First-principles data

Os on 3C-SiC(110) by DFT (r2SCAN) => areal energy density of the interface 2.98 J/m²